DFT results

We ran r²SCAN on a (010) slab of TbNiGe3 (Cmmm, no. 65) (outermost layer 2 Ge, subsurface Ni) and found that its tensile surface stress averaged over directions is 2.0 N/m.
We ran r²SCAN on the vacancy–Zr complex (V_N–Zr_Al) in wurtzite aluminum nitride (remark: Zr_Al–v_N(+4) may not be converged; at or just beyond a band edge in HSE06) and found that its transition level above valence band (+4/+3) is -0.66 eV.
We ran r2SCAN+rVV10 with HSE06 band edges on interstitial Se in Ga2TeSe2 (I41md) (remark: further charges may be stable) and found that its unpaired electrons (charge +1) is 1, its unpaired electrons (charge 0) is 0.00 and its unpaired electrons (charge -2) is 0.00.
When a Mg-site vacancy in MgHg2S3 (Cmc21, no. 36) (growth conditions most conducive to defect formation) is calculated with r2SCAN+rVV10 with HSE06 band edges (remark: further charges may be stable), the formation energy with Fermi level in mid gap is 1.60 eV.
When a (110) slab of sulvanite-type copper vanadium telluride (P-43m, no. 215) (outermost layer a half-occupied layer of Cu2Te2, subsurface CuVTe2, from the bulk band edges) is calculated with r2SCAN+rVV10, the electron affinity is 3.74 eV.
When a (131) slab of SrPdSb2 (Cmcm, no. 63) (outermost layer Pd, subsurface Sb) is calculated with r2SCAN+rVV10, the surface energy is 0.65 J/m².
We ran r2SCAN+rVV10 on a (001) slab of germanium disulfide (P42/nmc, no. 137) (outermost layer S, subsurface Ge, from the bulk band edges) and found that its electron affinity is 4.45 eV.
When a (100) slab of ZrTa3C4 (I4/mmm, no. 139) (outermost layer ZrTa3C4, subsurface ZrTa3C4) is calculated with r²SCAN, the work function is 3.32 eV.